Calculated properties

H-terminated Si0.5Ge0.5(100)-(2×1) (one H per dimer atom), reaction Ge-H* + Ge2H6 → Ge-GeH2(GeH3)* + H2, in-plane cell area 1.22 nm² by r2SCAN+rVV10 (remark: one random arrangement of the alloy) → H-H distance at the transition state (a bond that the reaction forms) 0.82 Å, Ge-Ge distance at the transition state (a bond that the reaction forms) 3.76 Å, Ge-H distance at the transition state (a bond that the reaction breaks, shorter of two) 2.10 Å, Ge-H distance at the transition state (a bond that the reaction breaks, longer of two) 2.26 Å, lower bound on the transition state's imaginary frequency 360 cm-1, zero-point correction to the transition-state energy (relative to the separated reactants) -0.02 eV
Si(100)-2×1:H, with a single H on every dimer atom, reaction Si-H* + Si3H8 → Si-SiH(SiH3)2* + H2, in-plane cell area 1.18 nm² by r2SCAN+rVV10 → H-H distance at the transition state (a bond that the reaction forms) 0.79 Å, Si-Si distance at the transition state (a bond that the reaction forms) 3.78 Å, Si-H distance at the transition state (a bond that the reaction breaks, shorter of two) 2.23 Å, Si-H distance at the transition state (a bond that the reaction breaks, longer of two) 2.47 Å, lower bound on the transition state's imaginary frequency 257 cm-1